DFT results

| formula | space group | method | remark | energy of formation [eV/atom] |
|---|---|---|---|---|
| Ge₄Si₃C | Pm | rev-vdW-DF2 | - | 0.31 |
| Ta₂NbN₃ | P-6 | LDA | doubtful: it includes the strain energy of another functional's geometry | -1.52 |
| Hf₅Al₂C₃ | R-3m | SevenNet-0 (machine-learned potential) | - | -0.79 |
| CoNi3SiGe3 | Pm | MACE-MPA-0 (machine-learned potential) | - | -0.35 |
| Sb₂Se₂Te | R3m | PBE+D3(BJ) | - | -0.23 |
| Sr2Ca2Fe9O17 | C2 | PBE+U | - | -2.12 |
| CaCd₃Zn₂O₆ | P3m1 | MACE-MPA-0 (machine-learned potential) | - | -1.54 |
| CuPt-ordered InAs₀.₅Sb₀.₅ | - | GGA-PBE | - | -0.17 |